First-principles data

GaP (F-43m) with In on 3.12% of the Ga sites (7.7×10²⁰ cm⁻³), periodic array of neutral dopants, at the undoped r2SCAN lattice, site symmetry -43m; r²SCAN (remark: not checked against measurements); average In nearest-neighbor distance: 2.497 Å; In off-center displacement: 0.00 Å; mean radius R1 of the replaced atom's first coordination shell in the dopant-free host: 2.361 Å
InSb (F-43m) with Se on 3.12% of the Sb sites (4.5×10²⁰ cm⁻³), periodic array of neutral dopants, at the undoped r2SCAN+rVV10 lattice; r²SCAN (remark: the same calculation in HSE06 missed its lab check); SOC-induced change in the optical effective mass (undoped host, rigid-band approximation, same electron concentration): -1 %
gas-phase conversion of Ti(CH3O)Cl3 to Ti(CH3O)2Cl2 via protonolysis by CH3OH with release of HCl; ωB97X-D3(BJ); Ti-O bond length in the first product (bond formed by the reaction): 1.74 Å; MBO of the newly formed Ti–O bond in product 1: 1.09; Hirshfeld charge q(Ti) in the first product: 0.55 e; r_H–Cl (new bond in product 2): 1.28 Å; Mayer bond order between the newly bonded H and Cl atoms in the second product: 0.99
water-solvated [Ce(C6H6NO6)(H2O)5] complex, distorted capped square antiprismatic, doublet, ligand bound by 1 amine N and 3 carboxyl O; ligand, in any protonation state: nitrilotriacetate; ωB97M-V/SMD//B3LYP-D4 with no outer waters; HOMO level: -8.522 eV; LUMO eigenvalue (state may have diffuse character): 0.418 eV; implicit-solvent free energy of solvation: -357.2 kJ/mol; electric dipole moment: 21.82 D
(NH2 + H)/AlN(10-10) at a coverage of one NH2 on each surface Al and one H on each surface N, reaction N-AlMe(OiPr)* + NH2 → N-Al(OiPr)(CH2)* + NH3 (hydrogen abstraction by a radical; following N-H* + AlMe2(OiPr) → N-AlMe(OiPr)* + CH4; the grafted Al is bonded to one N and one NH2 of the surface), 0.93 nm² supercell; RPBE//r²SCAN+rVV10 (remark: not checked against measurements); E_ads before reaction (negative = bound): 0.02 eV
bond scission in MoO2Cl2* yielding MoO2Cl* + Cl* on Si-terminated Mo3Si(110) after adsorption of an additional 8.9 Si atoms nm⁻², surface cell area 1.35 nm²; r²SCAN+rVV10//rev-vdW-DF2 (remark: the same calculation in rev-vdW-DF2 missed its lab check on clean surfaces' barriers; no saddle, as the path falls straight to the products); Ea,app along the proposed path (gas-phase reactant as reference): -2.86 eV
bare (0001)-oriented cobalt surface, surface Co atom (bonded to 2 H and 9 Co; 0.1 Å above the adsorbate-free surface's top heavy atom) beside reacted H2Se (split into Se (on Co) and 2 × H (on Co)), at a coverage of 1.19/nm²; r²SCAN+rVV10 (remark: other products may be lower); min. Co-H bond distance: 1.75 Å; largest bond length d(Co–H): 1.76 Å; minimum Co–Co bond length: 2.45 Å; d_max(Co–Co): 2.48 Å
the gas-phase protolysis WO2Cl2 + CH3SH → WO2(CH3S)Cl + HCl; PW6B95-D3(BJ)//ωB97X-D3(BJ) (remark: the same calculation in ωB97M-V missed its lab check on transition metals' reaction enthalpies); molar reaction enthalpy ΔrH at T = 298 K: 20.2 kJ/mol
F/a-Al2O3 at 7.2 F atoms nm⁻², intact adsorbed MgCp2, at a coverage of 0.90/nm²; r²SCAN on r²SCAN+rVV10 geometries (remark: one small patch, and a learned potential made the glass; the surface is metastable, as it has a lower form; partly dissociated, with a bond stretched by over 18%; a bond of the surface opens); change in vacuum level on adsorption (after minus before): -1.10 eV
a-InGaO (In:Ga = 2:1), In atom (bonded to 6 O at 2.10 to 2.43 Å), no defects, quench #5; HSE06 on r²SCAN geometries (remark: such values missed their lab check, which had only other elements; a learned potential made the glass); ¹¹⁵In nuclear quadrupole coupling constant (C_Q): 252 MHz
p(2×2) asymmetric-dimer phase of bare Ge(100), band of the antisymmetric C-H stretch of CH3 bonded to C (7 modes per cell) at the reacting site after the step Hf(NEtMe)4 → Hf(NEtMe)3* + NEtMe*, cell area 1.3 nm²; GGA-PBEsol (remark: not checked against measurements; another conformer than in r2SCAN+rVV10; the product may have lower forms; rough, from few k-points); total in-plane IR intensity per cell (both components added): 210 km/mol
pre-reaction complex of the gas-phase protolysis Ta(CH3)3Cl2 + HI → Ta(CH3)3ClI + HCl, singlet state; r²SCAN-D4//ωB97X-D3(BJ) (remark: not checked against measurements); ΔH(298 K) relative to separated reactants: -6.4 kJ/mol
reaction Ru(dmbd)(CO)3* → Ru(dmbd)(CO)2* + CO* on Ru(0001) precovered with 7.5 NH per nm², 1.59 nm² cell, dmbd: 2,3-dimethylbutadiene; optB88-vdW//rev-vdW-DF2 (remark: the same calculation in rev-vdW-DF2 missed its lab check on clean surfaces' barriers; the layer has a lower arrangement that the search missed); transition-state level on the energy profile, with the gas-phase reactant as zero: -2.59 eV; ΔETS relative to the clean surface (gas-phase reference for both): 0.77 eV
a-GaZnO (Ga:Zn = 1:1), O atom (bonded to 2 Ga and 1 Zn; 2.66 Å from the defect) at an O vacancy holding two H (charge +2; as one H on metal and a hydroxyl; the missing O was bonded to 2 Ga and 1 Zn; nearest metals Ga at 1.7 Å, Ga at 1.9 Å, Zn at 2.3 Å, Zn at 2.7 Å and Ga at 3.4 Å); LAK on r²SCAN geometries (remark: such values missed their lab check; a learned potential made the glass); ¹⁷O quadrupolar coupling constant C_Q: 4.08 MHz
rocksalt MgO, nitrogen–gallium defect pair (N(O)–Ga(Mg)), charge -1, spin 1/2, about C4v symmetry, nucleus: O with 6 Mg at 2.08 to 2.14 Å, 4.91 Å from the atom with the most spin, mean of 4 alike; HSE06 (remark: this charge is never the stable one); isotropic ¹⁷O HFCC: -6.11 MHz; electron–nuclear dipolar coupling constant T for ¹⁷O (A∥ = A_iso + 2T): -0.25 MHz; ¹⁷O CQ: 0.36 MHz; quadrupolar asymmetry parameter ηQ: 0.18; Voronoi spin population of the atom: 0.002 electrons; site-projected net spin of s character (PAW sphere): 0.001 electrons
vacancy-compensated La-doped rocksalt Zn0.67Mg0.33O (La on 12.5% and vacancies on 6.25% of all cation sites), zero stress, one Zn23Mg16La6O48 special quasirandom structure (SQS); r²SCAN+rVV10 (remark: the same calculation in HSE06 missed its lab check); computed band gap (counting any defect levels): 2.61 eV
4H-SiC, titanium–oxygen defect pair (Ti(Si)–O(C)), 4H polytype, charge +1, spin 1/2, on the hexagonal site of C and the quasi-cubic site of Si, about Cs symmetry, nucleus: Si with 3 C at 1.83 to 1.86 Å and 1 O at 1.92 Å, 3.04 Å from the atom with the most spin; DD-PBE0 on HSE06 geometries; Voronoi spin population of the atom: 0.008 electrons
SiH2CH3* on Co/Si-terminated CoSi(100) precovered with 3.4 CH2CHCH2/nm², surface cell area 1.17 nm²; optB88-vdW//rev-vdW-DF2 (remark: the same calculation in rev-vdW-DF2 missed its lab check on clean surfaces; the layer rearranges into a higher form than its reference, and a lower one may exist); formation energy relative to CH4(g), SiH4(g) and H2(g): -0.25 eV; ΔΔE_ads vs. clean surface (positive = weaker binding): 0.61 eV
ordered AlSb0.75As0.25 [P-43m], barium on the aluminum site (Ba(Al)), ordered structure, atoms exchanged with the bulk elements; rev-vdW-DF2 with HSE06 band edges (remark: not converged with the cell's size; not checked against measurements); formation energy (EF = Eg/2): 0.87 eV; stable charge state q at midgap EF: -1 e
amorphous indium gallium zinc oxide with an atomic ratio of In:Ga:Zn = 4:2:3, In atom (neighbours O at 2.05, 2.06, 2.12, 2.22 and 2.22 Å; nearest metal Zn at 3.11 Å; 2.44 Å from the defect) at an O vacancy with one H 2.8 Å away (charge 0; as H on metal; the missing O was bonded to 2 In and 1 Ga; the metals nearest to the vacant site are Ga at 1.8 Å, Ga at 2.3 Å, In at 2.4 Å, Zn at 2.5 Å and In at 2.9 Å); LAK on r²SCAN geometries (remark: a learned potential made the glass; it may ionize in a larger cell; this form is never the stable one in HSE06); spin-up minus spin-down s-electron count in the atomic PAW sphere: -0.002 electrons; α minus β p-electron population in the atom's PAW sphere: -0.002 electrons; d component of the site-projected spin magnetisation (PAW sphere): 0.001 electrons
the Σ9 (221)[1-10] symmetric tilt grain boundary in fcc Au, pulled along its normal at 0 K with the lateral lattice held, 76-site bicrystal 5.8 Å across at its narrowest with boundaries 13 Å apart, 450 eV cutoff; GGA-PBEsol (remark: not checked against measurements; usually a few % past an instability); ideal strength in tension, taken as the highest normal stress: 14.0 GPa
formation of HfF4 and Hf(OH)3(NH2) from HF and Hf(OH)3(NHHfF3) in aqueous solution, non-ionized species at 1 mol·L⁻¹ in pure water, solvent not modeled explicitly; DLPNO-CCSD(T)/CBS//B3LYP-D4 plus ωB97M-V/SMD solvation (remark: checked against only a few measurements; the continuum hydrates HF too weakly); ΔG of reaction (25 °C): -96.3 kJ/mol
near-surface outward diffusion of atomic Si in the Al-terminated Al3Ti(110) slab, 1.4 Si/nm², most stable site at 2.15–5 Å depth → most stable site at depth ≤ 2.15 Å; r²SCAN+rVV10 on rescaled rev-vdW-DF2 geometries (remark: not checked against measurements; metastable, as a structure with a displaced host atom lies over 1 eV lower; the saddle leads to a state with a displaced host atom; not the effective barrier, as the route passes a lower minimum that would trap the atom); saddle-point energy relative to the initial site, ZPE not included: 1.04 eV
bare (111)-oriented copper surface, O atom (bonded to C, and to 3 Cu of the surface) of intact adsorbed OCH3, at a coverage of 1.14/nm²; PBEsol ΔSCF on r²SCAN+rVV10 geometries; O 1s BE (vs. EF, one-point calibration to experiment): 531.14 eV